Task: estimate the DFT (PBEsol) result for the band of the O-H stretch of OH bonded to Si (one mode per cell) at the reacting site before the step O-SiMe3* + Al2Me6 → O-Al2Me5* + SiMe4 (earlier: SiMe3(NMe2) binds at O-H and loses NMe2 as HNMe2) on α-cristobalite SiO2(101) surface with 4.9 single silanol groups per nm² (A_cell = 1.6 nm²) (remark: not checked against measurements).
Answer: infrared intensity (per cell, field normal to the surface) 1.7 km/mol